DFT results

PET-OMAD-S (machine-learned potential) predicts that trigonal GaB$_3$As$_2$Sb$_2$ (P3m1) (at a pressure of 4 GPa) has a volume of 17.2 Å3/atom.